Calculated properties

RPBE gives Cl on S's site next to O on S's site in 2H-MoS2 in P63/mmc (2H polytype, at the measured lattice, charge 0, Cs symmetry) a mean O–Mo distance (defect O to 3 Mo neighbours) of 2.063 Å.